First-principles data

Si-terminated CoSi2(111)/Ru(0001) coincidence interface with Ti on the Co site, most open Co lattice site, one substitutional solute per 0.86 nm² of interface, 7:13 surface-cell coincidence, 5.2° rotation between lattices, Ru strain 2% / 2% / r2SCAN (remark: not checked against measurements; an idealized interface, with no sites tried inside the Ru) / segregation energy from its most stable form, off the lattice sites beside an empty Co site, in bulk CoSi2 (negative if bound): -1.08 eV